{"formula": "Fe2VAl", "sg": "P4/mmm", "xc": "DFT-r2SCAN", "mean Bader basin volume V_Bader of Fe [Å^3]": 15.6, "mean Bader basin volume V_Bader of V [Å^3]": 9.0, "mean Bader basin volume V_Bader of Al [Å^3]": 5.5}
{"formula": "Sr7TeI12", "sg": "R-3, #148", "xc": "r2SCAN+rVV10", "mean Bader basin volume V_Bader of Sr [Å^3]": 20.4, "mean Bader basin volume V_Bader of Te [Å^3]": 53.4, "mean Bader basin volume V_Bader of I [Å^3]": 58.4}
{"formula": "rutile-type CaBr2", "sg": "P42/mnm", "xc": "r2SCAN+rVV10", "mean Bader basin volume V_Bader of Ca [Å^3]": 13.8, "mean Bader basin volume V_Bader of Br [Å^3]": 42.6}
{"formula": "C14H12O2", "sg": "P-1, #2", "xc": "r2SCAN+rVV10", "mean Bader basin volume V_Bader of C [Å^3]": 10.4, "mean Bader basin volume V_Bader of H [Å^3]": 6.4, "mean Bader basin volume V_Bader of O [Å^3]": 16.2}
{"formula": "SrRuZnP", "sg": "P4/nmm, #129", "xc": "DFT-r2SCAN", "mean Bader basin volume V_Bader of Sr [Å^3]": 20.7, "mean Bader basin volume V_Bader of Ru [Å^3]": 16.6, "mean Bader basin volume V_Bader of Zn [Å^3]": 29.1, "mean Bader basin volume V_Bader of P [Å^3]": 22.0}
{"formula": "C13H20O2", "sg": "Cc, #9", "xc": "r2SCAN+rVV10", "mean Bader basin volume V_Bader of C [Å^3]": 8.2, "mean Bader basin volume V_Bader of H [Å^3]": 6.8, "mean Bader basin volume V_Bader of O [Å^3]": 15.3}
{"formula": "Nb4V2Ga3N3", "sg": "C2/c, #15", "xc": "DFT-r2SCAN", "mean Bader basin volume V_Bader of Nb [Å^3]": 13.8, "mean Bader basin volume V_Bader of V [Å^3]": 10.0, "mean Bader basin volume V_Bader of Ga [Å^3]": 18.3, "mean Bader basin volume V_Bader of N [Å^3]": 10.0}
{"formula": "Y2Co3P4", "sg": "P-4m2, #115", "xc": "DFT-r2SCAN", "mean Bader basin volume V_Bader of Y [Å^3]": 13.8, "mean Bader basin volume V_Bader of Co [Å^3]": 11.7, "mean Bader basin volume V_Bader of P [Å^3]": 17.8}